DFT results

Task: estimate the r2SCAN+rVV10 result for Tl2Cu3AsF12 (space group R-3m, #166).
Answer: computed band gap 0.0 eV

Task: estimate the DFT-HSE06 result for Co2Y2Si (space group C2/c, #15).
Answer: computed band gap 0.0 eV